First-principles data

| compound | case | functional | remark | result |
|---|---|---|---|---|
| layered hexagonal (held flat) AlN with In on 8.33% of the cation sites | clamped to the wurtzite phase's (0001) plane at -3% biaxial strain, one quasi-random Al44In4N48 cell | HSE06 on r2SCAN+rVV10 geometries | not checked against measurements | energy difference from the wurtzite film, E − E<sub>film</sub>(wurtzite) 722.1 meV per formula unit |
| a-Al<sub>2</sub>O<sub>3</sub>-coated a-SiO<sub>2</sub> | Al atom (bonded to 4 O at 1.71 to 1.82 Å; 2.8 Å from the defect's centre; 3.0 Å into the amorphous Al2O3 from the interface) at an O vacancy with added H (charge +1; 0.3 Å into the amorphous Al2O3 from the interface) in a stack | HSE06 ΔSCF | atoms' shifts narrowly missed their lab check; one small model of the interface; includes a wider rearrangement of the stack; the frozen core made Al's shifts 12% off in test molecules | Al 2p core-level shift with respect to the mean binding energy in the interior of a-Al<sub>2</sub>O<sub>3</sub> without the defect 0.65 eV |
| hydroxylated monoclinic ZrO2(-111), with 4.5 bridging OH per nm² | Zr atom (in C6H17N2OZr; bonded to 2 N and O, and to 2 O of the surface) of the adsorbed product of the step O-Zr(NEtMe)3* + H2O → O-Zr(NEtMe)2(OH)* + HNEtMe (earlier: Zr(NEtMe)4 binds at O-H and loses NEtMe as HNEtMe), coverage 0.75 per nm² | r2SCAN ΔSCF on r2SCAN+rVV10 geometries | its lab check passed, but had no case like this; its calibration, in a metal, may not carry over; the product may have lower forms; less sure for a transition metal in a compound | Zr 3d5/2 core ionization energy (relative to the vacuum level of the surface with no adsorbate, calibrated using one experimental peak) 185.59 eV |
| amorphous HfO<sub>2</sub> surface with an OH density of 6.7 nm⁻² | butylphosphonic acid adsorbed, 1.19 nm² cell | r2SCAN+rVV10 | one patch of a glass that a learned potential made | shortest O–Hf distance between the molecule and the surface (O in the molecule, Hf in the surface) 2.17 Å; shortest H–O distance between the molecule and the surface (H in the molecule, O in the surface) 1.44 Å; maximum O-H bond elongation upon adsorption 10 %; net Bader charge of the adsorbed molecule -0.06 e |